First-principles data

Compound, Symmetry, System, Method, Result
O5Y2Zr, Pnma, -, DFT (r2SCAN), modulus of rigidity 104 GPa; Young's modulus E 263 GPa
Mn3Al5, I4/mmm, (112) surface, DFT (r2SCAN), surface energy σ 1.52 J m-2
GeNb7, F4_132, -, DFT (r2SCAN), D_calc 8.50 g/cm^3; energy relative to competing phases -11 meV atom⁻¹; cohesion energy 6.32 eV/atom; DOS at the Fermi level 0.88 per eV per atom
HNZr, P-62m, -, hybrid DFT (HSE06), calculated minimum direct band gap 1.97 eV